Relaxed structures from a DFT study of B on Si's site next to vanadium (V, which isn't a vacancy) on Si's site in SiC (P63mc)

They can include metastable forms and reference structures, such as a clean host or a free molecule. Learned potentials proposed many of the starting structures, and made any amorphous part.

A periodic cell (BC200Si198V), relaxed in r2SCAN:
400
Lattice="15.3893 0 0 -7.6947 13.3275 0 0 0 20.1545" pbc="T T T"
Si 0 0.001 0.001
Si 3.077 0.002 0.002
Si 6.155 0 0.002
Si 9.234 0 0.001
Si 12.312 0.002 0.002
Si -1.539 2.666 0.001
Si 1.538 2.666 0.001
Si 4.615 2.665 0.003
Si 7.694 2.665 0.001
Si 10.774 2.665 0.002
Si -3.077 5.331 0.001
Si 0 5.33 0.001
Si 3.077 5.331 0.001
Si 6.155 5.331 0
Si 9.234 5.331 0
Si -4.617 7.997 0
Si -1.538 7.996 0.002
Si 1.538 7.995 0.003
Si 4.616 7.996 0
Si 7.694 7.997 0
Si -6.156 10.663 0
Si -3.078 10.662 0.001
Si 0 10.662 0.002
Si 3.077 10.662 0.001
Si 6.155 10.663 0
C 0 0.001 1.889
C 3.077 0.003 1.892
C 6.155 0.001 1.891
C 9.234 0.001 1.891
C 12.312 0.003 1.892
C -1.538 2.667 1.889
C 1.537 2.667 1.889
C 4.614 2.665 1.892
C 7.694 2.665 1.89
C 10.775 2.665 1.892
C -3.077 5.331 1.889
C 0 5.329 1.889
C 3.076 5.331 1.889
C 6.155 5.331 1.889
C 9.234 5.331 1.888
C -4.617 7.997 1.889
C -1.537 7.995 1.892
C 1.537 7.995 1.892
C 4.616 7.996 1.889
C 7.694 7.997 1.888
C -6.156 10.663 1.889
C -3.078 10.663 1.89
C 0 10.662 1.891
C 3.077 10.662 1.89
C 6.155 10.663 1.888
Si 0 1.78 2.525
Si 3.071 1.781 2.53
Si 6.154 1.778 2.522
Si 9.235 1.778 2.521
Si 12.317 1.781 2.528
Si -1.537 4.442 2.525
Si 1.537 4.442 2.526
Si 4.615 4.443 2.521
Si 7.694 4.443 2.52
Si 10.773 4.443 2.52
Si -3.077 7.108 2.52
Si 0 7.101 2.53
Si 3.077 7.107 2.521
Si 6.155 7.108 2.519
Si 9.234 7.108 2.519
Si -4.617 9.774 2.519
Si -1.539 9.772 2.522
Si 1.538 9.772 2.522
Si 4.617 9.773 2.52
Si 7.694 9.774 2.519
Si -6.156 12.44 2.52
Si -3.079 12.44 2.522
Si 0 12.439 2.521
Si 3.079 12.44 2.521
Si 6.156 12.44 2.52
C -0.001 1.778 4.417
C 3.065 1.784 4.429
C 6.153 1.779 4.418
C 9.235 1.779 4.418
C 12.323 1.784 4.429
C -1.538 4.442 4.417
C 1.538 4.442 4.416
C 4.616 4.443 4.415
C 7.694 4.443 4.415
C 10.773 4.443 4.415
C -3.078 7.108 4.415
C 0 7.094 4.429
C 3.078 7.107 4.415
C 6.155 7.108 4.415
C 9.233 7.108 4.415
C -4.617 9.774 4.415
C -1.539 9.771 4.417
C 1.538 9.771 4.418
C 4.617 9.773 4.415
C 7.695 9.774 4.415
C -6.156 12.439 4.415
C -3.08 12.441 4.417
C 0 12.439 4.417
C 3.08 12.44 4.418
C 6.156 12.439 4.415
Si 0.001 0.004 5.035
Si 3.074 0.007 5.042
Si 6.154 0.001 5.039
Si 9.234 0.001 5.038
Si 12.315 0.005 5.038
Si 4.609 2.667 5.042
Si 7.693 2.666 5.038
Si 10.779 2.667 5.038
Si -3.075 5.331 5.035
Si 3.074 5.329 5.04
Si 6.153 5.331 5.037
Si 9.234 5.331 5.037
Si -4.616 7.997 5.037
Si -1.536 7.99 5.042
Si 1.536 7.989 5.042
Si 4.615 7.995 5.037
Si 7.694 7.997 5.037
Si -6.156 10.663 5.037
Si -3.078 10.662 5.038
Si 0 10.66 5.039
Si 3.078 10.661 5.038
Si 6.156 10.663 5.037
Si -1.519 2.678 5.072
Si 1.519 2.679 5.076
Si 0.001 5.308 5.076
C 3.066 0.015 6.929
C 6.153 0.002 6.929
C 9.236 0.002 6.928
C 12.322 0.013 6.93
C 4.597 2.669 6.93
C 7.694 2.667 6.928
C 10.789 2.669 6.93
C -3.078 5.335 6.924
C 3.077 5.331 6.926
C 6.154 5.331 6.927
C 9.234 5.332 6.928
C -4.616 7.997 6.926
C -1.533 7.979 6.93
C 1.532 7.978 6.93
C 4.616 7.995 6.927
C 7.694 7.997 6.927
C -6.156 10.663 6.926
C -3.079 10.662 6.928
C 0 10.66 6.929
C 3.078 10.661 6.928
C 6.157 10.663 6.928
C -7.692 13.326 6.924
C -1.441 2.722 6.975
C 1.439 2.724 6.966
C 0 5.216 6.966
Si 1.518 0.93 7.55
Si 13.877 0.919 7.53
B 0.013 3.562 7.501
Si 12.351 3.562 7.53
Si -1.514 6.181 7.55
Si 4.609 0.894 7.555
Si 7.693 0.89 7.556
Si 10.778 0.892 7.553
Si 3.03 3.555 7.551
Si 6.145 3.555 7.555
Si 9.239 3.556 7.555
Si 1.516 6.178 7.551
Si 4.611 6.216 7.555
Si 7.693 6.219 7.556
Si 10.775 6.22 7.554
Si -3.073 8.878 7.555
Si 0 8.876 7.555
Si 3.072 8.876 7.555
Si 6.154 8.885 7.556
Si 9.234 8.886 7.555
Si 1.539 11.549 7.556
Si -4.621 11.559 7.555
Si -1.54 11.551 7.556
Si 4.621 11.555 7.555
Si 7.696 11.553 7.554
C 0.041 3.578 9.331
C 13.858 0.832 9.437
C 1.542 0.885 9.45
C 12.267 3.59 9.437
C -1.541 6.224 9.45
C 4.617 0.889 9.452
C 7.694 0.889 9.453
C 10.771 0.888 9.452
C 3.079 3.557 9.451
C 6.153 3.555 9.452
C 9.228 3.555 9.452
C 1.541 6.22 9.451
C 4.615 6.219 9.453
C 7.693 6.22 9.453
C 10.767 6.227 9.452
C -3.078 8.886 9.453
C 0 8.886 9.452
C 3.077 8.883 9.452
C 6.155 8.884 9.453
C 9.232 8.885 9.452
C 4.615 11.546 9.452
C 7.698 11.543 9.452
C -4.616 11.55 9.453
C -1.539 11.551 9.453
C 1.538 11.55 9.453
V -1.506 2.685 9.975
Si 3.081 -0.001 10.072
Si 6.154 0 10.075
Si 1.539 2.663 10.051
Si 4.614 2.666 10.073
Si 7.688 2.665 10.075
Si 10.756 2.658 10.08
Si -0.003 5.333 10.052
Si 3.076 5.33 10.074
Si 6.153 5.332 10.075
Si 9.231 5.334 10.076
Si -3.078 5.361 10.081
Si -4.617 8.003 10.076
Si -1.538 8 10.072
Si 1.537 7.995 10.073
Si 4.616 7.995 10.075
Si 7.694 7.996 10.075
Si -6.151 10.659 10.076
Si -3.077 10.663 10.074
Si -0.001 10.661 10.075
Si 3.074 10.658 10.075
Si 6.156 10.659 10.076
Si -7.669 13.313 10.081
Si 1.534 13.325 10.075
Si 4.602 13.318 10.08
C -1.534 2.669 11.943
C 1.538 2.669 11.95
C 0.002 5.33 11.95
C 3.078 0 11.964
C 6.156 0 11.965
C 9.233 0 11.965
C 4.617 2.666 11.964
C 7.693 2.666 11.965
C 10.769 2.667 11.964
C -3.081 5.336 11.965
C 3.078 5.332 11.964
C 6.155 5.331 11.965
C 9.233 5.332 11.965
C -4.617 7.998 11.966
C -1.539 7.997 11.964
C 1.539 7.997 11.964
C 4.617 7.997 11.965
C 7.694 7.997 11.965
C -6.155 10.661 11.966
C -3.078 10.662 11.965
C 0 10.662 11.965
C 3.077 10.661 11.965
C 6.156 10.661 11.965
C -7.692 13.323 11.965
C 4.616 13.325 11.964
Si 0.016 1.772 12.582
Si 3.079 1.778 12.59
Si 6.154 1.777 12.596
Si 9.229 1.776 12.597
Si 12.303 1.772 12.582
Si 1.54 4.443 12.588
Si 4.616 4.443 12.595
Si 7.693 4.443 12.596
Si 10.77 4.446 12.596
Si -1.536 4.459 12.582
Si -3.078 7.115 12.598
Si 0.001 7.109 12.59
Si 3.078 7.108 12.595
Si 6.155 7.108 12.596
Si 9.233 7.109 12.596
Si -4.616 9.775 12.597
Si -1.539 9.774 12.596
Si 1.538 9.773 12.596
Si 4.616 9.772 12.596
Si 7.695 9.773 12.596
Si -6.15 12.436 12.598
Si -3.077 12.439 12.596
Si -0.002 12.439 12.596
Si 3.074 12.436 12.597
Si 6.157 12.436 12.596
C -0.001 1.778 14.481
C 3.077 1.778 14.487
C 6.155 1.777 14.492
C 9.233 1.777 14.491
C 12.313 1.778 14.481
C -1.539 4.442 14.481
C 1.538 4.443 14.485
C 4.617 4.443 14.491
C 7.694 4.443 14.492
C 10.772 4.443 14.489
C -3.078 7.109 14.492
C 0 7.107 14.487
C 3.078 7.108 14.491
C 6.155 7.108 14.492
C 9.234 7.109 14.492
C -4.617 9.774 14.493
C -1.539 9.774 14.492
C 1.539 9.774 14.492
C 4.617 9.774 14.492
C 7.695 9.774 14.492
C -6.155 12.439 14.492
C -3.078 12.439 14.492
C 0 12.439 14.492
C 3.077 12.439 14.491
C 6.156 12.439 14.489
Si 0 -0.001 15.112
Si 3.078 0.001 15.115
Si 6.155 0 15.116
Si 9.233 0 15.116
Si 12.312 0 15.112
Si -1.538 2.666 15.108
Si 1.54 2.667 15.111
Si 4.616 2.666 15.114
Si 7.693 2.666 15.116
Si 10.772 2.666 15.112
Si -3.079 5.332 15.112
Si 0.001 5.331 15.111
Si 3.078 5.331 15.113
Si 6.155 5.331 15.115
Si 9.232 5.332 15.115
Si -4.617 7.997 15.116
Si -1.538 7.997 15.115
Si 1.539 7.996 15.114
Si 4.616 7.996 15.115
Si 7.694 7.997 15.116
Si -6.155 10.662 15.116
Si -3.078 10.663 15.116
Si 0 10.662 15.116
Si 3.077 10.661 15.116
Si 6.155 10.661 15.115
C 0 0.002 17.001
C 3.078 0.001 17.004
C 6.156 0 17.005
C 9.233 0 17.005
C 12.311 0.002 17.001
C -1.539 2.666 16.998
C 1.538 2.666 17
C 4.616 2.665 17.003
C 7.694 2.666 17.005
C 10.773 2.665 17.001
C -3.077 5.331 17.001
C -0.001 5.331 17
C 3.077 5.331 17.003
C 6.155 5.331 17.004
C 9.234 5.331 17.004
C -4.617 7.997 17.005
C -1.539 7.997 17.004
C 1.538 7.996 17.003
C 4.616 7.997 17.004
C 7.694 7.997 17.004
C -6.156 10.663 17.005
C -3.078 10.662 17.005
C 0 10.662 17.005
C 3.078 10.662 17.005
C 6.155 10.663 17.004
Si 1.539 0.889 17.634
Si 4.616 0.889 17.636
Si 7.694 0.889 17.636
Si 10.772 0.889 17.635
Si 13.85 0.89 17.633
Si 0 3.554 17.633
Si 3.077 3.554 17.635
Si 6.155 3.554 17.636
Si 9.234 3.554 17.635
Si 12.312 3.554 17.633
Si -1.539 6.22 17.634
Si 1.538 6.219 17.635
Si 4.616 6.219 17.635
Si 7.694 6.22 17.636
Si 10.773 6.219 17.635
Si -3.077 8.885 17.636
Si 0 8.885 17.636
Si 3.077 8.885 17.636
Si 6.155 8.885 17.636
Si 9.233 8.885 17.636
Si -4.617 11.551 17.636
Si -1.539 11.551 17.637
Si 1.539 11.551 17.636
Si 4.616 11.551 17.635
Si 7.694 11.551 17.635
C 1.539 0.889 19.53
C 4.616 0.889 19.532
C 7.695 0.889 19.532
C 10.773 0.889 19.531
C 13.85 0.889 19.529
C -0.001 3.554 19.528
C 3.077 3.554 19.53
C 6.155 3.554 19.532
C 9.234 3.553 19.531
C 12.312 3.554 19.529
C -1.539 6.219 19.53
C 1.538 6.219 19.53
C 4.616 6.219 19.53
C 7.694 6.219 19.531
C 10.773 6.219 19.53
C -3.077 8.885 19.532
C 0 8.885 19.532
C 3.077 8.885 19.532
C 6.155 8.885 19.531
C 9.234 8.885 19.531
C -4.617 11.552 19.532
C -1.539 11.551 19.532
C 1.539 11.551 19.532
C 4.616 11.552 19.531
C 7.694 11.552 19.53

A periodic cell (BC200Si198V, charge -1, net moment 1 μB), relaxed in r2SCAN:
400
Lattice="15.3893 0 0 -7.6947 13.3275 0 0 0 20.1545" pbc="T T T"
Si 0 0.002 0.003
Si 3.077 0.002 0.003
Si 6.155 0.001 0.001
Si 9.234 0 0.001
Si 12.312 0.002 0.004
Si -1.538 2.666 0.003
Si 1.538 2.666 0.003
Si 4.615 2.666 0.003
Si 7.694 2.666 0.001
Si 10.774 2.665 0.003
Si -3.077 5.33 0.002
Si -0.001 5.33 0.003
Si 3.077 5.331 0.002
Si 6.155 5.331 0
Si 9.234 5.331 0.001
Si -4.616 7.996 0
Si -1.538 7.996 0.002
Si 1.538 7.995 0.002
Si 4.616 7.996 0.001
Si 7.694 7.997 0
Si -6.156 10.663 0.001
Si -3.078 10.663 0.001
Si 0 10.662 0.001
Si 3.078 10.662 0.002
Si 6.156 10.663 0.001
C 0 0.002 1.891
C 3.077 0.003 1.891
C 6.155 0.001 1.89
C 9.234 0.001 1.89
C 12.312 0.003 1.893
C -1.538 2.667 1.89
C 1.537 2.667 1.89
C 4.614 2.666 1.891
C 7.694 2.666 1.889
C 10.775 2.665 1.893
C -3.076 5.331 1.89
C -0.001 5.33 1.89
C 3.077 5.331 1.889
C 6.155 5.332 1.889
C 9.234 5.332 1.889
C -4.617 7.997 1.888
C -1.537 7.996 1.89
C 1.537 7.995 1.891
C 4.616 7.997 1.889
C 7.695 7.997 1.889
C -6.156 10.663 1.889
C -3.077 10.663 1.889
C 0 10.662 1.89
C 3.078 10.663 1.89
C 6.156 10.663 1.889
Si -0.001 1.781 2.531
Si 3.072 1.781 2.531
Si 6.154 1.779 2.523
Si 9.235 1.778 2.522
Si 12.319 1.782 2.534
Si -1.536 4.441 2.531
Si 1.537 4.442 2.528
Si 4.615 4.443 2.522
Si 7.695 4.444 2.521
Si 10.774 4.444 2.522
Si -3.077 7.108 2.521
Si 0 7.102 2.53
Si 3.077 7.108 2.522
Si 6.155 7.109 2.521
Si 9.234 7.109 2.52
Si -4.617 9.775 2.52
Si -1.539 9.773 2.522
Si 1.539 9.772 2.523
Si 4.617 9.774 2.522
Si 7.695 9.775 2.521
Si -6.156 12.441 2.522
Si -3.079 12.441 2.523
Si 0 12.44 2.522
Si 3.079 12.441 2.523
Si 6.157 12.441 2.523
C -0.001 1.78 4.421
C 3.068 1.784 4.426
C 6.153 1.779 4.417
C 9.235 1.779 4.415
C 12.324 1.785 4.431
C -1.537 4.442 4.421
C 1.539 4.444 4.415
C 4.616 4.444 4.415
C 7.695 4.444 4.415
C 10.773 4.444 4.414
C -3.077 7.111 4.412
C 0 7.098 4.425
C 3.078 7.109 4.415
C 6.156 7.109 4.415
C 9.234 7.109 4.415
C -4.617 9.775 4.414
C -1.539 9.773 4.416
C 1.539 9.773 4.416
C 4.617 9.775 4.416
C 7.695 9.775 4.415
C -6.156 12.44 4.415
C -3.08 12.442 4.417
C 0 12.44 4.416
C 3.08 12.441 4.417
C 6.157 12.44 4.416
Si 0.001 0.006 5.041
Si 3.074 0.008 5.044
Si 6.154 0.002 5.04
Si 9.235 0.002 5.04
Si 12.316 0.007 5.044
Si 4.609 2.667 5.043
Si 7.694 2.667 5.039
Si 10.779 2.667 5.041
Si -3.073 5.333 5.039
Si 3.073 5.33 5.042
Si 6.154 5.331 5.039
Si 9.236 5.331 5.04
Si -4.614 7.998 5.038
Si -1.535 7.991 5.043
Si 1.535 7.991 5.043
Si 4.615 7.997 5.039
Si 7.695 7.998 5.039
Si -6.155 10.665 5.039
Si -3.078 10.664 5.04
Si 0 10.662 5.04
Si 3.078 10.663 5.04
Si 6.156 10.665 5.041
Si -1.518 2.678 5.094
Si 1.521 2.679 5.08
Si 0.002 5.311 5.08
C 0.004 -0.001 6.924
C 3.066 0.015 6.929
C 6.154 0.003 6.928
C 9.236 0.003 6.928
C 12.32 0.011 6.93
C 4.601 2.67 6.929
C 7.694 2.668 6.927
C 10.784 2.668 6.924
C -3.078 5.34 6.918
C 3.079 5.333 6.926
C 6.155 5.333 6.927
C 9.236 5.333 6.928
C -4.616 7.999 6.925
C -1.533 7.983 6.929
C 1.534 7.984 6.928
C 4.617 7.997 6.927
C 7.695 7.998 6.928
C -6.155 10.664 6.926
C -3.079 10.664 6.928
C 0 10.662 6.928
C 3.078 10.662 6.928
C 6.157 10.664 6.929
C -1.446 2.721 6.993
C 1.451 2.723 6.959
C 0.005 5.23 6.959
B 0.033 3.577 7.543
Si 12.342 3.567 7.548
Si 1.516 0.935 7.552
Si 4.609 0.895 7.555
Si 7.695 0.891 7.557
Si 10.78 0.895 7.555
Si 13.875 0.915 7.553
Si 3.032 3.555 7.552
Si 6.146 3.555 7.556
Si 9.241 3.555 7.557
Si -1.512 6.18 7.552
Si 1.516 6.184 7.552
Si 4.611 6.217 7.556
Si 7.695 6.219 7.557
Si 10.779 6.222 7.557
Si -3.072 8.879 7.556
Si 0 8.878 7.555
Si 3.072 8.878 7.556
Si 6.155 8.886 7.558
Si 9.236 8.888 7.557
Si -4.621 11.561 7.556
Si -1.539 11.552 7.557
Si 1.54 11.551 7.557
Si 4.619 11.557 7.56
Si 7.698 11.556 7.558
C 0.077 3.614 9.277
C 13.857 0.78 9.437
C 3.086 3.557 9.45
C 12.241 3.619 9.419
C -1.541 6.227 9.45
C 1.548 6.234 9.45
C 1.539 0.889 9.45
C 4.617 0.89 9.452
C 7.694 0.89 9.453
C 10.774 0.891 9.452
C 6.154 3.556 9.452
C 9.225 3.555 9.453
C 4.617 6.22 9.453
C 7.693 6.22 9.453
C 10.764 6.239 9.453
C -3.078 8.889 9.453
C 0.001 8.889 9.452
C 3.077 8.884 9.452
C 6.155 8.883 9.453
C 9.233 8.886 9.453
C 4.608 11.535 9.455
C 7.705 11.533 9.455
C -4.616 11.553 9.453
C -1.539 11.553 9.453
C 1.539 11.552 9.454
V -1.491 2.669 9.952
Si 1.521 2.682 10.036
Si 0.007 5.322 10.035
Si 3.075 0.005 10.07
Si 6.154 0.002 10.074
Si 9.235 0.003 10.074
Si 4.613 2.669 10.071
Si 7.691 2.667 10.074
Si 10.775 2.673 10.072
Si 3.074 5.332 10.07
Si 6.154 5.332 10.073
Si 9.235 5.334 10.073
Si -3.084 5.351 10.074
Si -4.618 8.004 10.075
Si -1.538 7.996 10.07
Si 1.539 7.996 10.071
Si 4.615 7.995 10.073
Si 7.695 7.997 10.074
Si -6.151 10.657 10.076
Si -3.078 10.664 10.073
Si 0 10.663 10.074
Si 3.074 10.656 10.075
Si 6.156 10.659 10.075
Si -7.678 13.309 10.078
Si 4.61 13.313 10.077
C 1.532 2.669 11.945
C -0.001 5.323 11.944
C 3.077 0 11.963
C 6.155 0.001 11.965
C 9.233 0 11.965
C 4.616 2.666 11.963
C 7.692 2.666 11.965
C 10.77 2.667 11.963
C 13.85 2.651 11.983
C -3.079 5.334 11.966
C 3.077 5.331 11.963
C 6.155 5.331 11.965
C 9.233 5.332 11.965
C -4.616 7.998 11.967
C -1.539 7.997 11.963
C 1.537 7.996 11.964
C 4.616 7.996 11.965
C 7.695 7.996 11.966
C -6.153 10.66 11.968
C -3.078 10.663 11.965
C -0.001 10.663 11.965
C 3.075 10.659 11.967
C 6.156 10.66 11.966
C -7.69 13.32 11.969
C 4.613 13.322 11.967
Si 0 1.778 12.584
Si 3.071 1.781 12.583
Si 6.153 1.778 12.594
Si 9.233 1.778 12.593
Si 12.313 1.778 12.586
Si -1.537 4.433 12.574
Si 1.534 4.44 12.582
Si 4.614 4.443 12.592
Si 7.694 4.443 12.593
Si 10.774 4.442 12.592
Si -3.077 7.107 12.595
Si -0.001 7.099 12.583
Si 3.076 7.106 12.592
Si 6.155 7.108 12.594
Si 9.235 7.108 12.594
Si -4.615 9.773 12.596
Si -1.539 9.772 12.593
Si 1.537 9.771 12.595
Si 4.616 9.773 12.594
Si 7.695 9.773 12.595
Si -6.154 12.437 12.597
Si -3.079 12.441 12.593
Si -0.001 12.44 12.594
Si 3.077 12.437 12.596
Si 6.156 12.439 12.594
C 0.004 1.772 14.491
C 3.076 1.778 14.485
C 6.155 1.777 14.491
C 9.232 1.777 14.491
C 12.306 1.773 14.492
C -1.539 4.442 14.484
C 1.537 4.441 14.485
C 4.616 4.443 14.49
C 7.694 4.442 14.491
C 10.772 4.441 14.49
C -3.078 7.108 14.492
C -0.001 7.105 14.485
C 3.077 7.107 14.49
C 6.155 7.108 14.491
C 9.234 7.108 14.492
C -4.616 9.773 14.493
C -1.539 9.773 14.491
C 1.537 9.772 14.492
C 4.616 9.773 14.492
C 7.695 9.773 14.493
C -6.154 12.437 14.493
C -3.078 12.439 14.491
C -0.001 12.439 14.492
C 3.076 12.437 14.493
C 6.155 12.438 14.492
Si 0.001 0 15.113
Si 3.077 0.001 15.112
Si 6.155 0 15.114
Si 9.233 0 15.114
Si 12.31 0 15.114
Si 1.537 2.664 15.111
Si 4.614 2.665 15.111
Si 7.694 2.665 15.114
Si 10.773 2.664 15.113
Si 13.85 2.663 15.104
Si -3.076 5.329 15.11
Si -0.002 5.328 15.108
Si 3.075 5.329 15.11
Si 6.155 5.33 15.113
Si 9.234 5.33 15.113
Si -4.616 7.996 15.114
Si -1.538 7.995 15.112
Si 1.537 7.994 15.111
Si 4.615 7.996 15.114
Si 7.695 7.996 15.114
Si -6.155 10.661 15.115
Si -3.078 10.662 15.114
Si -0.001 10.661 15.114
Si 3.076 10.661 15.115
Si 6.155 10.662 15.114
C 0 -0.001 17.005
C 3.078 0.001 17.003
C 6.155 0 17.005
C 9.233 0 17.005
C 12.311 -0.001 17.005
C -1.539 2.665 17
C 1.539 2.666 17.003
C 4.616 2.665 17.003
C 7.694 2.666 17.005
C 10.772 2.665 17.005
C -3.078 5.33 17.002
C -0.001 5.33 17.001
C 3.077 5.33 17.002
C 6.155 5.331 17.004
C 9.233 5.331 17.004
C -4.617 7.996 17.005
C -1.538 7.996 17.003
C 1.538 7.995 17.003
C 4.616 7.996 17.004
C 7.694 7.996 17.004
C -6.156 10.662 17.006
C -3.078 10.662 17.005
C 0 10.662 17.005
C 3.077 10.661 17.005
C 6.155 10.662 17.005
Si 1.538 0.889 17.635
Si 4.616 0.889 17.635
Si 7.694 0.889 17.635
Si 10.773 0.889 17.636
Si 13.85 0.889 17.634
Si -0.001 3.553 17.633
Si 3.076 3.554 17.635
Si 6.154 3.554 17.635
Si 9.234 3.553 17.636
Si 12.312 3.553 17.634
Si -1.539 6.218 17.634
Si 1.537 6.218 17.634
Si 4.615 6.219 17.634
Si 7.694 6.219 17.635
Si 10.773 6.218 17.635
Si -3.077 8.884 17.635
Si 0 8.884 17.635
Si 3.076 8.884 17.635
Si 6.155 8.885 17.635
Si 9.234 8.885 17.635
Si -4.617 11.551 17.635
Si -1.539 11.551 17.635
Si 1.539 11.55 17.636
Si 4.616 11.551 17.636
Si 7.694 11.551 17.636
C 1.539 0.889 19.531
C 4.616 0.889 19.531
C 7.694 0.889 19.531
C 10.773 0.889 19.532
C 13.85 0.889 19.531
C -0.001 3.554 19.53
C 3.077 3.554 19.531
C 6.155 3.554 19.531
C 9.234 3.554 19.532
C 12.312 3.554 19.531
C -1.539 6.219 19.53
C 1.538 6.219 19.53
C 4.616 6.219 19.53
C 7.694 6.219 19.53
C 10.773 6.219 19.531
C -3.077 8.885 19.531
C 0 8.885 19.531
C 3.077 8.885 19.531
C 6.155 8.885 19.531
C 9.234 8.885 19.531
C -4.617 11.552 19.532
C -1.539 11.551 19.531
C 1.539 11.551 19.531
C 4.616 11.551 19.533
C 7.694 11.551 19.532
